Simulation summary

compound & case & method & remark & electron energy E$_{max}$ at peak ionization cross section [eV] \\
\hline
gaseous CFCl2I & name: dichlorofluoroiodomethane & binary-encounter-Bethe (BEB) theory on G0W0 levels//ωB97X-D3(BJ) & not checked against measurements & 71 \\